Calculated properties

r²SCAN predicts that a beryllium atom occupying a gallium lattice site complexed with a silicon atom occupying an indium lattice site (Be_Ga–Si_In) in CuAu-type InGaAs2 (In and Ga in alternate (001) planes (the real alloy is mostly random), charge 0, atom: Be with 4 As at 2.29 to 2.41 Å, part of the defect) has a ground-state Bader charge of Be of 1.54 e.